With LAK, we obtain for N replacing O in the Mo(110) / a-SiO2 / Mo(110) stack with 1.8 O atoms per nm² in excess (interface 1, a-SiO2 side, 4.7 Å from the electrode's surface plane, site bonded to 2 Si, 8.9×10¹³ /cm²) (remark: one site in one model) a charge state at the electrode's Fermi level of -1 e, a number of Bader electrons that the electrode gains from the defect of -0.38 and a Bader charge of the N atom of -2.37 e.

Calculations on the gas-phase dissociative ionization e⁻ + SiHMe2Cl → SiHMe2 + Cl⁺ + 2 e⁻ with PBE0-D3(BJ)//ωB97X-D3(BJ) (remark: not checked against measurements) yield a thermochemical threshold energy at 0 K of 17.81 eV.

Calculations on gaseous SbH2(NMe2) (name: (dimethylamido)dihydridoantimony) with ωB97M-V//ωB97X-D3(BJ) (remark: the ion is at best metastable) yield a Sb 5p share of the extra electron's orbital in the relaxed anion of 60 %, a N 2p share of the extra electron's orbital in the relaxed anion of 18 %, a H 1s share of the extra electron's orbital in the relaxed anion of 12 %, a share of the extra electron's orbital in the relaxed anion that lies outside the free atoms' occupied shells of 5 % and a root-mean-square radius of the extra electron's orbital in the relaxed anion of 2.2 Å.

Calculations on gaseous NHBr (name: bromohydridonitrogen) with ωB97M-V without VV10//ωB97X-D3(BJ) yield a dipole moment of 1.40 D.

With transition-state theory on rev-vdW-DF2//r2SCAN+rVV10, we obtain for the reaction Ge-H* + Ge2H6 → Ge-GeH2(GeH3)* + H2 on germanium (100) surface, 2×1 dimer reconstruction, with one hydrogen atom on each dimer atom (supercell area 1.28 nm², p_gas = 10 Pa) (remark: this method missed its lab check on sticking probabilities; a lower path may exist) a Arrhenius activation energy of the reaction from the adsorbed state (250 °C) of 1.43 eV, a log10 of the rate constant of the reaction from the adsorbed state in s⁻¹ (250 °C) of -1.6, a log10 of the reverse rate constant in s⁻¹ (250 °C) of -8.5 and a log10 of the reaction probability per collision (250 °C) of -15.1.

With r2SCAN+rVV10//rev-vdW-DF2, we obtain for CH3C(CH2)OH(ads) → CH3C(CH)OH(ads) + H(ads) on the Ru(0001) surface (remark: the same calculation in rev-vdW-DF2 missed its lab check) an activation barrier from the adsorbed reactant of 0.22 eV and an energy of the transition state relative to the gas-phase reactant of -1.65 eV.

Calculations on Cl-substituted 4H-SiC(0001):OH (initially one OH per top-layer Si, 6.1 OH nm⁻² replaced) (simulation cell with a 0.98 nm² cross-section parallel to the surface) with rev-vdW-DF2//r2SCAN+rVV10 (remark: on the hexagonally stacked one of this polytype's two terraces; r2SCAN+rVV10 missed its lab check on level shifts; the starting surface has a lower form) yield a shift of the vacuum level from the unmodified surface (against the potential deep in the slab) of 0.71 eV.

Calculations on a free-standing (-111) film of 5 cation layers cut from monoclinic (P21/c) HfO2 (with 2 × (O replaced by 2 F) on each face per 44 Å² cell) with one-shot HSE06 on r2SCAN+rVV10 orbitals and geometries (remark: not checked against measurements) yield a surface energy (mean of both faces, relative to the crystal and free HF and H2O at 0 K) of -0.2 J/m2, an energy relative to the bulk monoclinic (P21/c) phase and free HF and H2O at 0 K of -61.6 meV per cation, an energy change from the bare film (per O replaced by 2 F, taking up HF and giving off H2O, negative if favorable) of -1.845 eV and a change in ionisation energy from the bare film (from the bulk band edge, mean of both faces) of 1.03 eV.

Calculations on an H atom (of a hydroxyl; nearest O at 0.984 and 1.97 Å; its O has Zn at 1.96 Å (which has 3 O), Zn at 2.16 Å (5 O), In at 2.22 Å (3 O)) at interstitial H (charge -1; as a hydroxyl; nearest metals Zn at 2.3 Å, Zn at 2.6 Å, In at 2.9 Å, In at 3.0 Å and In at 3.3 Å) in low-density amorphous InGaZnO4 (5.24 g/cm³) with LAK on r2SCAN geometries (remark: such values missed their lab check, which had only other elements; a learned potential made the glass; metals trap two of the electrons, and in HSE06 such forms are almost never as stable as charge +1) yield a quadrupole coupling C_Q of ²H of 0.244 MHz and a field-gradient asymmetry η of 0.03.

With r²SCAN, we obtain for a free-standing 0.76 nm thick (110) film of NiSi2 [Fm-3m] (4 atomic layers, 300 K, current along [001]) (remark: not checked against measurements) a ballistic conductance per width of 4.84 G₀/nm, a ballistic conductance per cross-sectional area of 0.492 ×10¹⁵ S/m², a ratio to the bulk's ballistic conductance per area of 0.942 and a ratio to the bulk's conductivity (at the same constant relaxation time) of 0.880.

Calculations on the reaction Si-Si + H2 → Si-H + H-Si of one molecule with one Si-Si bond in hydrogenated amorphous silicon, with 10% H (modelled as H12Si108) (at one 2.44 Å bond picked as typical, with the attacked Si bonded to 4 Si, and the leaving Si to 4 Si at angles of 99°, 107° and 132° to the bond, at the transition state) with r2SCAN+rVV10 (remark: a learned potential made the glass; other bonds change too; the highest of 4 saddles) yield a distance from the attacked Si to the leaving Si of 2.44 Å, a distance from the attacked Si to the molecule's attacking H of 1.80 Å, a distance from the molecule's attacking H to the transferred H of 2.34 Å and a distance from the leaving Si to the transferred H of 3.30 Å.

Calculations on an N atom (in C8H20HfN2; bonded to 2 C and Hf; one of 2 alike) of the adsorbed product of the step O-H* + O-Hf(NEt2)3* → (O)2Hf(NEt2)2* + HNEt2 (earlier: Hf(NEt2)4 binds at O-H and loses NEt2 as HNEt2) on amorphous SiO2 surface at a coverage of 4.1 OH per nm² (adsorbed at a surface density of 0.69 × 10¹⁴ per cm²) with HSE06 ΔSCF on r2SCAN+rVV10 geometries (remark: not checked against measurements; one small patch, and a learned potential made the glass; the surface is metastable, as it has a lower form; the product may have lower forms) yield a core-level N 1s binding-energy shift (relative to N bonded to 2 C and Hf in gaseous Hf(NEt2)4) of 0.26 eV.

With r2SCAN+rVV10, we obtain for a loss peak (mostly the Ga-H stretch of GaH bonded to three N) in the infrared difference spectrum (after less before, reacting groups only, field normal to the surface, 20 cm-1 line width) of the step H* + H* → H2(g) (at two bonded surface atoms (Ga-H and N-H)) on otherwise clean GaN(10-10) (cell covering 1.3 square nanometres) (remark: the product may have lower forms) a harmonic wavenumber of 1985 cm-1.

With PBEsol with a finer k-mesh on r2SCAN+rVV10 geometries, we obtain for an MFM capacitor at V = 0 (film: Pca21 Hf0.5Zr0.5O2 (001), both electrodes: Ni (110)) (8-cation-layer film, cation-ordered, fcc Ni electrodes strained to the film's lattice, monodomain, sharp interfaces, polarization referenced to the cubic fluorite phase) (remark: the same calculation in HSE06 missed its lab check) an electron barrier (interface that the polarization points away from) of 1.67 eV, an electron barrier (interface that the polarization points toward) of 2.19 eV, a hole barrier (interface that the polarization points away from) of 2.38 eV and a hole barrier (interface that the polarization points toward) of 1.87 eV.

With ωB97M-V/SMD//B3LYP-D4, we obtain for the breaking in water of the titanium–oxygen bond of Ti(OH)3-OTi(OH)3, a cluster mimicking TiO2, by NH2OH binding through its own oxygen (3 extra explicit H2O, [etchant] = 1 M, direct route, no adduct) (remark: this method missed its lab check; includes the metal's uptake of water; the metal may hold too few waters; forms with a further bridge, which can be much lower, were left out) an electronic energy of the reactant complex relative to the separated reactants of -80.4 kJ/mol, an electronic energy of the transition state relative to the separated reactants (Ti-O forms and Ti-O breaks) of -40.7 kJ/mol and an electronic energy of the product complex relative to the separated reactants of -43.6 kJ/mol.

With scalar-relativistic LDA, we obtain for the Lu + Tl system (two neutral atoms in free space) (lowest electronic state found, head-on collision, vs. center-of-mass energy) (remark: not checked against measurements) a distance of closest approach (at 300 eV) of 1.011 Å, a distance of closest approach (at 1000 eV) of 0.772 Å and a distance of closest approach (at 3000 eV) of 0.584 Å.

Calculations on the gas-phase reaction SiMe3(OtBu) → SiMe3(OH) + Me2C=CH2 with CCSD(T)//PBE0-D3(BJ) (remark: not checked against measurements) yield an activation enthalpy at 298 K (one step) of 246.1 kJ/mol.

With r2SCAN+rVV10, we obtain for the etch reaction NiCl2(s) + iPrOH(g) → NiCl(OiPr)(g) + HCl(g) of NiCl2 bulk [R-3m] an overall reaction energy per atom removed of 3.18 eV.

Calculations on a Si dangling bond (backed by two Si and one Ge, a model of the Pb1 centre) near the interface of SiO2 on Si0.75Ge0.25(001) strained to the silicon lattice (1.0 Å into the Si0.75Ge0.25 from interface 1, total charge 0, reaction: Si-H + H2O → Si-OH + H2) with r2SCAN+rVV10 + transition-state theory with a kT/h prefactor (remark: one path at one site in one model; the products have a lower arrangement; not checked against measurements) yield a log10 of the zero-point-corrected reverse rate per second (at 125 °C) of -5.3 and a log10 of the zero-point-corrected reverse rate per second (at 400 °C) of 2.4.

Calculations on an O atom (neighbours Ga at 1.87 Å (which has 3 O), Ga at 1.88 Å (4 O), In at 2.16 Å (5 O); 2.95 Å from the defect) at an O vacancy holding one H (charge 0; as H on metal; the missing O was bonded to 3 Ga; nearest metals Ga at 1.9 Å, Ga at 1.9 Å, Ga at 2.5 Å, Ga at 3.3 Å and Ga at 3.3 Å) in amorphous In-Ga-Zn oxide (In:Ga:Zn = 1:3:2) with LAK on r2SCAN geometries (remark: a learned potential made the glass; this form is never the stable one in HSE06) yield a net s spin on the atom (in its PAW sphere) of 0.009 electrons and a net p spin on the atom (in its PAW sphere) of 0.085 electrons.

Calculations on a surface Ni atom (bonded to 5 Si, and to As of the adsorbate; 0.1 Å below the adsorbate-free surface's top heavy atom) beside reacted AsH3 (split into AsH (on Ni and Si) and 2 × H (on Si)) on bare NiSi(010), in the setting Pnma, whose b is the shortest axis (coverage 0.89 per nm²) with r2SCAN ΔSCF on r2SCAN+rVV10 geometries (remark: its lab check passed, but had no case like this; the thin slab distorts; the surface is metastable, as it has a lower form; other products may be lower) yield a core-level Ni 2p3/2 binding-energy shift (relative to the substrate's own line) of -0.57 eV, an initial-state part of the Ni 2p3/2 shift (relative to the substrate's own line) of -0.50 eV and a final-state (screening) part of the Ni 2p3/2 shift (relative to the substrate's own line) of -0.07 eV.

Calculations on the Ar + Sr system (two neutral atoms in free space) (lowest-energy electronic solution found, vs. two non-interacting atoms) with scalar-relativistic MP2 (remark: not checked against measurements) yield an interaction energy (1.6 Å apart) of 18.61 eV, an interaction energy (1.8 Å apart) of 9.596 eV, an interaction energy (2 Å apart) of 4.883 eV, an interaction energy (2.2 Å apart) of 2.498 eV, an interaction energy (2.4 Å apart) of 1.325 eV and an interaction energy (2.6 Å apart) of 0.752 eV.

Calculations on a Ni_i center in w-aluminium nitride with DD-RSH-CAM (remark: a lower state may be missing; less sure for a partly filled d or f shell; a charge may not be stable; this method missed its lab check) yield a transition level above valence band (0/-2) of 6.27 eV and a transition level below conduction band (0/-2) of 0.12 eV.

With HSE06-D3(BJ)//r2SCAN+rVV10, we obtain for the reaction O-H* + Hf(NMe2)4 → O-Hf(NMe2)3* + HNMe2 (Hf(NMe2)4 = tetrakis(dimethylamido)hafnium) at a full inhibitor layer of acetylacetone (enol) (bound by Hacac + OH* → C5H7O2* + H2O; 3.0 per nm²) on hydroxylated m-ZrO2(-111) slab carrying 4.5 bridging OH per nm² (cell footprint 1.33 nm²) (remark: not checked against measurements) a reaction energy (from the separated reactants to the adsorbed products) of 2.15 eV.